{"formula": "NaLiPaI6", "sg": "P-31c", "xc": "r²SCAN+rVV10", "Pa-site μ_spin magnitude (incl. SOC) [Bohr magnetons]": 0.96}
{"formula": "Ti5Sn2P2", "sg": "No. 64", "xc": "r²SCAN", "formation energy per atom [eV per atom]": -0.8}
{"formula": "Sc6CrO12", "sg": "R-3", "xc": "r²SCAN", "bulk elastic modulus [GPa]": 179}
{"formula": "Sc3Pd12Al", "sg": "No. 123", "xc": "r²SCAN", "second-order elastic constant C11 [GPa]": 203, "second-order elastic constant C12 [GPa]": 141, "second-order elastic constant C13 [GPa]": 147, "second-order elastic constant C33 [GPa]": 204, "second-order elastic constant C44 [GPa]": 89.9, "second-order elastic constant C66 [GPa]": 85.4}
{"formula": "MnCoPt3", "sg": "Cmcm", "xc": "r²SCAN", "average net Bader charge per Mn atom [e]": 1.02, "average net Bader charge per Co atom [e]": 0.55, "average net Bader charge per Pt atom [e]": -0.52}
{"formula": "InCrAsO6", "sg": "P42nm", "xc": "r²SCAN+U", "ab-plane effective electron mass [m0]": 4.8, "me* along c [m0]": 36}
{"formula": "C9H12Cl2N4", "sg": "No. 2", "xc": "r²SCAN+rVV10", "atomic volume [Å3/atom]": 10}
{"formula": "LaRu2Ga3", "sg": "Cmcm", "xc": "r²SCAN", "formation energy per atom [eV per atom]": -0.5}
{"formula": "Sr4YMg5", "sg": "P4/mmm", "xc": "r²SCAN", "4d orbital population per Y atom (occupied states)": 2.6, "centroid of the occupied Y 4d PDOS (EF = 0) [eV]": -0.99}
{"formula": "Zr6WRh5", "sg": "Immm", "xc": "r²SCAN", "formation energy per atom [eV per atom]": -0.7}
{"formula": "Fr4PtO4", "sg": "I4/m", "xc": "r²SCAN+rVV10", "formation energy per atom [eV per atom]": -1.2}
{"formula": "Cu3TiTe4", "sg": "P-43m", "xc": "r²SCAN+rVV10", "bare plasma frequency ωpl [eV]": 2.41, "Fermi velocity vF (rms) [×10⁵ m/s]": 2.54, "ρλ [×10⁻¹⁶ Ω m²]": 22.6}